Simulation summary

HSE06 hybrid DFT gives Ga_Zn–Zn_Ga in monoclinic indium gallium zinc oxide (P2/m) (Ga and Zn ordered in rows, charge +1, spin 1/2, about C1 symmetry, nucleus: O with 1 Ga at 1.95 Å and 2 Zn at 2.04 to 2.07 Å, with the most spin) an a_iso(¹⁷O) of -51.5 MHz, an anisotropic part b of the ¹⁷O hyperfine interaction (A∥ = a_iso + 2b) of -115 MHz, an eQV_zz/h at the ¹⁷O nucleus of -11.7 MHz, an asymmetry of the EFG tensor of 0.20, a local spin population from Voronoi analysis of 0.749 electrons and a spin-up minus spin-down s occupation in the atom's PAW sphere of 0.012 electrons. PBEsol on HSE06 geometries gives Os_Si in quartz (silicon(IV) oxide) (P3_221) (charge +1, spin 1/2, about C2 symmetry, nucleus: O with 1 Si at 1.67 Å and 1 Os at 1.83 Å, 1.83 Å from the atom with the most spin, mean of 2 alike) an a_iso(¹⁷O) of -4.96 MHz, an anisotropic part b of the ¹⁷O hyperfine interaction (A∥ = a_iso + 2b) of -17.3 MHz, an eQV_zz/h at the ¹⁷O nucleus of -6.15 MHz and a local spin population from Voronoi analysis of 0.103 electrons. PBEsol on HSE06 geometries gives Ga_Al in alpha-aluminum(III) oxide (charge +1, spin 1/2, about C1 symmetry, nucleus: O with 3 Al at 1.87 to 1.95 Å and 1 Ga at 2.04 Å, 2.67 Å from the atom with the most spin) an a_iso(¹⁷O) of -0.83 MHz, an anisotropic part b of the ¹⁷O hyperfine interaction (A∥ = a_iso + 2b) of -4.85 MHz, an eQV_zz/h at the ¹⁷O nucleus of 2.22 MHz and a local spin population from Voronoi analysis of 0.028 electrons. r2SCAN on HSE06 geometries predicts that Fe_Hf in monoclinic hafnium(IV) oxide (charge +1, spin 5/2, about C1 symmetry, nucleus: O with 1 Fe at 1.98 Å and 3 Hf at 2.18 to 2.46 Å, 1.98 Å from the atom with the most spin) (remark: in a test radical the isotropic part was over 25% off the all-electron value) has an a_iso(¹⁷O) of -4.71 MHz and an anisotropic part b of the ¹⁷O hyperfine interaction (A∥ = a_iso + 2b) of 1.47 MHz. HSE06 hybrid DFT gives Na on Ga's site in β-Ga2O3 (C2/m) (charge -1, spin 1/2, on the Ga site with 6 O at a mean 2.00 Å, about C1 symmetry, nucleus: O with 2 Ga at 1.77 to 1.78 Å and 1 Na at 2.11 Å, 3.18 Å from the atom with the most spin) an a_iso(¹⁷O) of -3.41 MHz, an anisotropic part b of the ¹⁷O hyperfine interaction (A∥ = a_iso + 2b) of -3.04 MHz, a local spin population from Voronoi analysis of 0.016 electrons, a spin-up minus spin-down s occupation in the atom's PAW sphere of 0.001 electrons and a p-projected spin magnetization within the atom's PAW sphere of 0.015 electrons.